{"compound": "Hf6C5N", "space_group": "C2/m", "system": "dilute Co solute", "method": "PBEsol", "heat of solution of Co [eV]": 2.66, "heat of solution of Co at saturation [eV]": 3.05, "change of volume by one atom of Co [Å³]": 7.9}
{"compound": "AgCd2AlTe4", "space_group": "I-42m", "method": "G0W0@r2SCAN (with r2SCAN's spin-orbit coupling added)", "computed least direct gap by G0W0 with spin-orbit coupling [eV]": 1.80, "computed excess of the least direct gap over the band gap by G0W0 with spin-orbit coupling [eV]": 0.00}
{"compound": "Au8Zn2Sb", "space_group": "C2/m", "method": "r²SCAN", "volume [Å³ per atom]": 18}
{"compound": "NaSb", "space_group": "P21/c, no. 14", "method": "r2SCAN+rVV10", "shear modulus [GPa]": 11, "Young's modulus [GPa]": 29}
{"compound": "ordered Hg0.25Cd0.75S", "space_group": "I-42m, no. 121", "method": "r²SCAN", "electronic permittivity by r2SCAN": 6.23}
{"compound": "MnFe3Al4", "space_group": "P4/mmm, no. 123", "system": "no spin", "method": "r²SCAN", "volume [Å³ per atom]": 12}
{"compound": "Ho2AlSi2(121) slab", "space_group": "Immm, no. 71", "method": "r²SCAN", "remark": "on (121), next to Ho and Si", "barrier to splitting adsorbed N2 in r2SCAN [eV]": 0.81, "barrier to splitting gaseous N2 in r2SCAN [eV]": 0.53}
{"compound": "SrSnTeO6", "space_group": "P312, no. 149", "method": "r²SCAN", "computed band gap [eV]": 3.5}
{"compound": "BaCd2O3", "space_group": "Pmmn, no. 59", "method": "r²SCAN", "energy of formation [eV per atom]": -1.8}
{"compound": "C49 TiSi2", "space_group": "Cmcm", "method": "r²SCAN", "mean energy of a set of vacancies [eV]": 0.95}
{"compound": "Ni3V2O8", "space_group": "Cmce", "system": "(110) surface", "method": "r²SCAN", "surface energy [J/m²]": 1.1}
{"compound": "Ta8Al16C21", "space_group": "Cm, no. 8", "system": "no spin", "method": "r²SCAN", "energy of formation [eV per atom]": -0.3}
{"compound": "Ba7La16Cu4CoPt4O40", "space_group": "P1, no. 1", "method": "r2SCAN+U", "bulk modulus [GPa]": 116}
{"compound": "EuZn2Sb2(10-11) slab", "space_group": "P-3m1, no. 164", "method": "r2SCAN+rVV10", "surface energy [J/m²]": 0.5}
{"compound": "ScTa3O9", "space_group": "P21/m, no. 11", "method": "HSE06", "computed least direct gap [eV]": 5.03, "computed band gap with spin-orbit coupling [eV]": 4.90}
{"compound": "Sr4Nb5O15", "space_group": "C2/m, no. 12", "method": "r²SCAN", "energy of formation [eV per atom]": -3.1}
{"compound": "ErSiH", "space_group": "Cmcm, no. 63", "method": "r²SCAN", "density [g/cm³]": 7.58, "energy above competing phases [meV/atom]": -33, "states at Fermi level [per eV per atom]": 0.13}
{"compound": "PbY3N2", "space_group": "P63/mmc, no. 194", "method": "r²SCAN", "energy of formation [eV per atom]": -1.5}
{"compound": "K4SrU3O12", "space_group": "Im-3m, no. 229", "system": "Lu_Sr center", "method": "the study of a defect in HSE06 (with r2SCAN's lattice and size correction)", "defect's donor level by HSE06, below the conduction-band bottom [eV]": 1.32, "defect's deepest level by HSE06, from the nearer band edge [eV]": 1.32}
{"compound": "Cr3GaN(100) slab", "space_group": "P-4m2, no. 115", "method": "the study of adsorption in HSE06+D4 (starting from r2SCAN's structures)", "adsorption energy of H by HSE06+D4 [eV]": 0.01, "adsorption energy of N by HSE06+D4 [eV]": -0.09, "adsorption energy of H less that of N by HSE06+D4 [eV]": 0.10}
{"compound": "Sc3InS6", "space_group": "C2/c, no. 15", "method": "G0W0@r2SCAN (with r2SCAN's spin-orbit coupling added)", "computed least direct gap by G0W0 with spin-orbit coupling [eV]": 2.70, "computed excess of the least direct gap over the band gap by G0W0 with spin-orbit coupling [eV]": 0.12}
{"compound": "CuV2O6", "space_group": "P-1, no. 2", "method": "r2SCANh", "volume [Å³ per atom]": 12}
{"compound": "Al2Te4O11", "space_group": "P21/c, no. 14", "method": "r2SCAN+rVV10", "net moment [μB per atom]": 0.0}
{"compound": "NbAs", "space_group": "I41md, no. 109", "method": "r²SCAN", "elongation of the equilibrium shape": 1, "flatness of the equilibrium shape": 1.02, "share of the equilibrium shape on its main form of face [%]": 28, "mean surface energy of the equilibrium shape [J/m²]": 2.00, "formation energy of a 5 nm particle [eV per atom]": -0.521, "sphericity of the equilibrium shape": 0.97}
{"compound": "Ag24Sb7NS32(110) slab", "space_group": "Cm, no. 8", "method": "r²SCAN", "surface energy [J/m²]": 0.2}
{"compound": "PrMgGe(111) slab", "space_group": "P4/nmm, no. 129", "method": "r²SCAN", "work function [eV]": 3.7}
{"compound": "alpha-Bi2O3", "space_group": "P21/c", "system": "(010) surface", "method": "RPBE", "remark": "relaxed again to a b axis 8% longer than its try's", "adsorption energy of OH by RPBE [eV]": 1.66}
{"compound": "TaNi5", "space_group": "Cmmm", "method": "r2SCAN+rVV10", "bulk modulus [GPa]": 242}
{"compound": "Be16Ge8Si7CP32", "space_group": "I-4, no. 82", "method": "r2SCANh", "computed band gap [eV]": 1.6}
{"compound": "olivine Lu2ZnS4", "method": "r²SCAN", "energy of formation [eV per atom]": -1.9}
{"compound": "Os2B3", "space_group": "P63/mmc", "system": "face: (0 0 1)", "method": "r²SCAN", "surface energy of the lowest termination of (001) [J/m²]": 3.49, "work function of the lowest termination of (001) [eV]": 4.61}
{"compound": "ZnSn2O5", "space_group": "Cmcm, no. 63", "system": "Ga_Sn center", "method": "r2SCAN, against HSE06's band edges", "defect's deepest level, from the nearer band edge [eV]": 0.94, "dopant acceptor level above the valence-band top [eV]": 0.94}